Calculated properties

EAM (force field) run on Pd3Al (I4/mcm), (101) slab, 8.9 Å film (remark: doubtful) finished: E_surf = 1.39 J m-2
optB86b-vdW run on Na2TlAs (P2_1/m), (010) slab, 11.3 Å film (remark: doubtful: it includes the strain energy of another functional's geometry) finished: E_surf = 0.47 J m-2
SevenNet-l3i5 (machine-learned potential) run on CrTiCN (P4mm), (110) slab, 10.4 Å film finished: E_surf = 0.94 J m-2
PBEsol run on Ca2BiS (R-3m), (11-20) slab, 6.0 Å film finished: E_surf = 0.76 J m-2
r²SCAN run on kotulskite (palladium monotelluride) (P6_3/mmc), (11-20) slab, 8.3 Å film finished: E_surf = 0.50 J m-2
r2SCAN+D4+SOC run on MgLaZn2In (I-4m2), (100) slab, 4.4 Å film finished: E_surf = 1.14 J m-2
HSE06 run on Ag3Cu2 (P4/mmm), (101) slab, 11.1 Å film (remark: doubtful: it includes the strain energy of another functional's geometry) finished: E_surf = 1.07 J m-2
HISS run on Hf2MoPd (P4/mmm), (110) surface, 4.7 Å film (remark: doubtful: it includes the strain energy of another functional's geometry) finished: E_surf = 2.23 J m-2
HISS run on BaPt4B4 (I4/m), (001) slab, 7.0 Å film (remark: doubtful: it includes the strain energy of another functional's geometry) finished: E_surf = 1.40 J m-2
HSE06 run on Mg5Zn4 (I4/mmm), (100) slab, 8.7 Å film (remark: doubtful: it includes the strain energy of another functional's geometry) finished: E_surf = 0.75 J m-2
PBEsol run on Tl4InI5 (Immm), (010) surface, 3.4 Å film finished: E_surf = 0.13 J m-2
PBEsol run on InAlSbAs (P3m1), (11-20) slab, 8.6 Å film finished: E_surf = 0.51 J m-2
r2SCAN+rVV10 run on double perovskite Y2CoMnO6, (010) slab, 5.6 Å film (remark: doubtful: it includes the strain energy of another functional's geometry) finished: E_surf = 1.67 J m-2
BEEF-vdW run on Ba2HfSe4 (I4/mmm), (100) slab, 12.8 Å film (remark: doubtful: it includes the strain energy of another functional's geometry) finished: E_surf = 0.43 J m-2
PET-OMat-S (machine-learned potential) run on half-Heusler MgCuSb (F-43m), (110) slab, 10.9 Å film finished: E_surf = 0.74 J m-2
r2SCAN+SOC run on Pt7Ag5 (P2/m), (100) surface, 5.9 Å film (remark: doubtful: it includes the strain energy of another functional's geometry) finished: E_surf = 1.78 J m-2